Q: What does DFT (PBEsol) give for a 2D form of Cr2IBr5 (biaxially strained in plane by -2%) (remark: doubtful)?
A: The ionization energy is 6.0 eV.